Computed values

crystal	symmetry	case	method	remark	computed minimum direct energy gap [eV]
marcasite FeS2	Pnnm	+2% biaxial strain in the (001) plane	DFT-PBEsol	-	1.121
monoclinic ordered Hf₀.₅Zr₀.₅O₂	Pc, monoclinic	at 16 GPa	GW (G0W0 from PBE)	-	5.958
MoSSe	-	nanosheet, isotropic in-plane strain of +2%	HSE06@PBE	-	1.817
monoclinic ordered GeS₀.₅Se₀.₂₅Te₀.₂₅	Pm, monoclinic	uniaxial strain ε = +1% along [100]	rev-vdW-DF2	-	0.788
GeSiO4	I-4m2	on the lattice of ZrSiO4	DFT-r2SCAN	-	2.330
tetragonal ordered PbS₀.₂Te₀.₈	I4/mmm, tetragonal	-	DFT-HSE06	-	0.707
tetragonal ordered Ca₂Sb₀.₅As₀.₅	I4mm, tetragonal	-	r²SCAN+rVV10	doubtful: the gap is so narrow that the bands may be crossed or inverted	0.138
monoclinic ordered Cd₀.₇₅Zn₀.₂₅S	Cm, monoclinic	uniaxial strain ε = +2.4% along [100]	HSE06@PBE	-	2.138